Computed values

We ran HSE06 hybrid DFT on IrSbP (space group No. 14) (biaxially strained by +1.6% in the (001) plane, cell otherwise fixed) and found that its calculated lowest direct bandgap is 1.439 eV, its energy relative to the unstrained structure is 12.40 meV/atom and its average in-plane stress (tensile positive) is 6.610 GPa.

When ZrSiS4 (space group I41/amd) is calculated with r2SCAN meta-GGA, the calculated lowest direct bandgap is 2.022 eV.

When As4N6O (space group Pnnm) is calculated with B1WC, the calculated lowest direct bandgap is 3.997 eV.

We ran r2SCAN meta-GGA on Na₃Cu₃Sb₂Se₂S₆ (space group No. 1) and found that its calculated lowest direct bandgap is 0.674 eV.

When C5H4N2O2 (space group P21/m) (at 2 GPa) is calculated with HISS, the calculated lowest direct bandgap is 4.887 eV and the directional harmonic mean hole mass ⟨1/m_h*⟩⁻¹ is 6.322 m0.

We ran HSE03 on HfTeSe₄ (space group No. 12) and found that its calculated lowest direct bandgap is 0.910 eV and its directional harmonic mean hole mass ⟨1/m_h*⟩⁻¹ is 0.186 m0.

When IrSiP (space group No. 31) ((010) biaxial strain, ε = +1.5%) is calculated with HSEsol, the calculated lowest direct bandgap is 1.263 eV.

We ran HSE06 hybrid DFT on TlHBr₂ (space group No. 140) and found that its calculated lowest direct bandgap is 3.457 eV and its directional harmonic mean hole mass ⟨1/m_h*⟩⁻¹ is 0.603 m0.